Within HSE06-D3(BJ)//r2SCAN+rVV10, tetraisopropoxohafnium adsorbed on a full inhibitor layer of (dimethylamino)trimethylsilane (bound by SiMe3(NMe2) + H* → SiC3H9* + C2H7N; 2.8 per nm²), less one molecule per cell, on amorphous SiO2 surface with an OH density of 4.1 nm⁻² (cell footprint 1.45 nm²) (remark: not checked against measurements; crowded by its periodic images; one patch of a glass that a learned potential made; the slab has a lower form) is found to have a molecular adsorption energy (negative if bound) of -0.96 eV.